{"formula": "YInGaN3", "sg": "P21", "xc": "HSE06 hybrid DFT", "lattice constant a [Å]": 6.107, "lattice constant b [Å]": 5.410, "lattice constant c [Å]": 6.116, "density [g/cm³]": 5.973, "mean distance to the nearest neighbour [Å]": 2.038, "β of the conventional cell [°]": 119.8}
{"formula": "cubic CrCaNaH6", "sg": "#216", "case": "Ni incorporated on the Cr sublattice (Ni(Cr)), 1 in 4", "xc": "DFT-LDA", "remark": "doubtful: the moment doesn't fit the electron count, so bands are partly filled on this k-mesh", "net spin moment of the cell [μB]": 8.588, "largest spin moment on one atom [μB]": 2.970}
{"formula": "filled skutterudite Fe4ThP12", "case": "neutral antisite Fe on the P sublattice (Fe(P)), 34-atom cell", "xc": "r2SCAN+SOC", "net spin moment of the cell [μB]": 1.001, "largest spin moment on one atom [μB]": 1.673, "largest orbital moment on one atom, in size [μB]": 0.034}
{"formula": "tetragonal Al5Cu2Ni2Co(110)", "sg": "#99", "case": "4.1 Å film", "xc": "r2SCAN meta-GGA", "surface energy [J/m²]": 1.59}